rev-vdW-DF2 run on transfer of one hydrogen atom from HCOOH* to the surface, leaving HCOO*, on Ru(0001) initially covered with 1.3 Cp rings/nm², 1.59 nm² cell (remark: this method missed its lab check on clean surfaces' barriers; any barrier to entering the layer is left out) finished: transition-state level on the energy profile, with the gas-phase reactant as zero = -0.65 eV